| crystal | space group | system | method | remark | result |
|---|---|---|---|---|---|
| Mn1 Pd4 Pt1 | C2/m | - | PBEsol | not the ground state | incompressibility 200 GPa |
| BiGaO3 | P21/c | (001) surface, 7.5 Å film | mBEEF | doubtful: it includes the strain energy of another functional's geometry | surface energy σ 0.4 J/m² |
| Ba1 In1 O5 Ta1(110) | C2/c | thickness t = 11.0 Å | r2SCAN+D3(BJ)-ATM | - | theoretical energy gap 3.2 eV |
| Al2 In3 N2 P3(11-20) | R3m | thickness t = 5.7 Å | PBEsol | - | surface energy σ 0.9 J/m² |